{"compound": "Langmuir–Hinshelwood step RuOF₄* + BH₂* → RuOF₃* + BH₂F* on Ru(0001)", "method": "RPBE//rev-vdW-DF2", "E_act vs. separately adsorbed reactants [eV]": 0.55}